{"compound": "SrMgCu2Ag2", "space_group": "P-3m1, No. 164", "method": "HSE06 hybrid DFT", "elastic modulus C33 [GPa]": 71.17, "elastic modulus C44 [GPa]": 15.46, "Poisson's ratio ν_H in the Hill approximation": 0.350, "aggregate compressional wave velocity V_P [km s⁻¹]": 3.484, "polycrystalline shear wave velocity [km s⁻¹]": 1.674, "Debye temperature (elastic) [K]": 202.0}
{"compound": "wurtzite magnesium telluride", "method": "r²SCAN+rVV10", "theoretical minimum direct band gap [eV]": 3.147, "measured": "band gap = 3.49 eV (β, wurtzite, direct)"}
{"compound": "RbHSe", "space_group": "P-1", "method": "r2SCAN meta-GGA", "highest Γ-point phonon frequency of the simulation cell [1/cm]": 2364}
{"compound": "CsLiGeF6", "space_group": "P312, No. 149", "system": "(0001) in-plane biaxial strain of +3%", "method": "WC", "E_strain [meV atom⁻¹]": 3.176, "mean in-plane stress (negative in compression) [GPa]": 1.301}